We ran r2SCAN-L on CdMgS$_3$Sn (P3m1) (-0.5% biaxial strain parallel to (11-20)) and found that its strain energy E$_s$ is 0.452 meV atom⁻¹ and its average in-plane stress (tensile positive) is -0.603 GPa.
When CdSn3O4 (Amm2) (+2% biaxial strain in the (001) plane) is calculated with HSE06+D3(BJ), the strain energy E$_s$ is 6.715 meV atom⁻¹ and the average in-plane stress (tensile positive) is 3.147 GPa.